First-principles data

| Crystal | Space group | Method | Resistivity times mean free path along worst axis [×10⁻¹⁶ Ω m²] |
|---|---|---|---|
| orthorhombic tantalum niobium germanide Ta<sub>2</sub>NbGe<sub>6</sub> | C222 | r2SCAN | 19.2 |